DFT results

Task: estimate the r2SCAN meta-GGA result for BaSrGa$_{2}$ (No. 123).
Answer: density of states within about 0.2 eV of the Fermi level 0.552 states/eV per atom, mean Fermi velocity 5.961 10⁵ m/s, Drude plasma energy (mean over directions) 4.581 eV, Drude plasma energy (in the basal plane) 5.165 eV, Drude plasma energy (along c) 3.097 eV and resistivity times mean free path, ρλ (mean over directions) 16.82 10⁻¹⁶ Ω m²

Q: What does DFT-LDA give for Sb$_{2}$S$_{2}$Te (No. 166) (remark: doubtful: it includes the strain energy of another functional's geometry)?
A: The formation energy is -0.18 eV/atom.

Task: estimate the r2SCAN meta-GGA result for K$_{3}$Ta$_{2}$BiO$_{9}$ (No. 164) ((0001) plane strained biaxially by +2.25%, remaining dimensions unchanged).
Answer: mean in-plane stress, positive in tension 8.365 GPa

Task: estimate the r2SCAN meta-GGA result for HfMn$_{2}$O$_{6}$ (No. 162) (remark: not the ground state).
Answer: magnetic moment 0.67 μB/atom